Calculations on orthorhombic CsTaMoSe2S2 (space group Pmm2, no. 25) with r2SCAN+rVV10 yield a shear modulus of 26 GPa and a Young's modulus of 67 GPa.

Calculations on β-HfB2O5 with DFT (PBEsol) yield a shear modulus of 142 GPa and a Young's modulus of 353 GPa.

Calculations on orthorhombic Sr3FeGaO6 (space group Cmmm, no. 65) with r2SCAN+U yield a shear modulus of 62 GPa and a Young's modulus of 159 GPa.

Calculations on InGaS3 (space group Cmc21) with r2SCAN+rVV10 yield a shear modulus of 18 GPa and a Young's modulus of 48 GPa.

With r2SCAN meta-GGA, we obtain for cubic KBa12Sr3Ir8Ta8O48 (space group F-43m, no. 216) a shear modulus of 93 GPa and a Young's modulus of 240 GPa.

With r2SCAN meta-GGA, we obtain for trigonal Li3Y4Mg29 (space group P3m1, no. 156) a shear modulus of 16 GPa and a Young's modulus of 41 GPa.

With r2SCAN meta-GGA, we obtain for garnet-type Na3Ga3Te2O12 a shear modulus of 64 GPa and a Young's modulus of 161 GPa.

With r2SCAN meta-GGA, we obtain for monoclinic Zr4O6(OH)4·H2O (space group Cc, no. 9) a shear modulus of 34 GPa and a Young's modulus of 87 GPa.

With r2SCAN meta-GGA, we obtain for orthorhombic NaSr2SbO4 (space group Pmn21, no. 31) a shear modulus of 38 GPa and a Young's modulus of 97 GPa.

Calculations on tetragonal WMo2 (space group I4/mmm, no. 139) with DFT (PBEsol) yield a shear modulus of 137 GPa and a Young's modulus of 356 GPa.

Calculations on YFe11Si (space group Imm2) with DFT (PBEsol) yield a shear modulus of 85 GPa and a Young's modulus of 217 GPa.

Calculations on orthorhombic Ba2Ti3VAs4O2 (space group Cmmm, no. 65) with r2SCAN meta-GGA yield a shear modulus of 48 GPa and a Young's modulus of 120 GPa.

Calculations on mitrofanovite Pt3Te4 (space group R-3m) with r2SCAN+rVV10 yield a shear modulus of 35 GPa and a Young's modulus of 89 GPa.

Calculations on CaMg3In2 (space group C2/m) with r2SCAN+rVV10 yield a shear modulus of 23 GPa and a Young's modulus of 57 GPa.

Calculations on orthorhombic manganese aluminum (space group Pmma, no. 51) with r2SCAN meta-GGA yield a shear modulus of 66 GPa and a Young's modulus of 158 GPa.

Calculations on orthorhombic PrCoGe2 (space group Cmcm, no. 63) with r2SCAN meta-GGA yield a shear modulus of 53 GPa and a Young's modulus of 134 GPa.

With r2SCAN meta-GGA, we obtain for tetragonal NdNiGe3 (space group I4mm, no. 107) a shear modulus of 46 GPa and a Young's modulus of 121 GPa.

Calculations on trigonal Ti2Pt3Al2Ge2 (space group P3m1, no. 156) with r2SCAN meta-GGA yield a shear modulus of 41 GPa and a Young's modulus of 113 GPa.

With r2SCAN meta-GGA, we obtain for orthorhombic BeZn5P4 (space group Pmmn, no. 59) a shear modulus of 42 GPa and a Young's modulus of 108 GPa.

Calculations on Mg32TeSe25S6 (space group P3m1) with r2SCAN meta-GGA yield a shear modulus of 18 GPa and a Young's modulus of 48 GPa.

Calculations on tetragonal SrLa2Te4 (space group I-42d, no. 122) with r2SCAN+rVV10 yield a shear modulus of 27 GPa and a Young's modulus of 69 GPa.

With r2SCAN+rVV10, we obtain for CsHf4Ti2Si10Te2 (space group Pmm2) a shear modulus of 71 GPa and a Young's modulus of 172 GPa.

With r2SCAN+rVV10, we obtain for monoclinic Ir2SiTe3 (space group P21, no. 4) a shear modulus of 92 GPa and a Young's modulus of 227 GPa.

Calculations on double perovskite Sr2NdSbO6 with r2SCAN meta-GGA yield a shear modulus of 67 GPa and a Young's modulus of 173 GPa.

With r2SCAN meta-GGA, we obtain for orthorhombic Ti3ZnO (space group Cmcm, no. 63) a shear modulus of 98 GPa and a Young's modulus of 243 GPa.

With r2SCAN+rVV10, we obtain for trigonal Na2BaO2 (space group P-3m1, no. 164) a shear modulus of 36 GPa and a Young's modulus of 92 GPa.

Calculations on cubic LaBi3O6 (space group Ia-3, no. 206) with r2SCAN meta-GGA yield a shear modulus of 20 GPa and a Young's modulus of 58 GPa.

Calculations on cubic NaWO3 (space group Pm-3m, no. 221) with r2SCAN meta-GGA yield a shear modulus of 114 GPa and a Young's modulus of 294 GPa.

Calculations on CoCu2In3 (space group Cmmm) with r2SCAN meta-GGA yield a shear modulus of 47 GPa and a Young's modulus of 121 GPa.

Calculations on Ba4Sc3TcO12 (space group R-3m) with r2SCAN meta-GGA yield a shear modulus of 77 GPa and a Young's modulus of 192 GPa.

Calculations on NaSc5Ir4Au2 (space group P4/mmm) with DFT (PBEsol) yield a shear modulus of 53 GPa and a Young's modulus of 137 GPa.

Calculations on monoclinic MgSb2S4 (space group C2/m, no. 12) with r2SCAN meta-GGA yield a shear modulus of 14 GPa and a Young's modulus of 34 GPa.